| formula | symmetry | method | remark | energy relative to the composition-weighted average of Cd₂SnO₄ and Zn₂SnO₄ in their Pbam forms [meV per atom] |
|---|---|---|---|---|
| ZnCd₃Sn₂O₈ | Pm | PBE | doubtful: it includes the strain energy of another functional's geometry | 21.86 |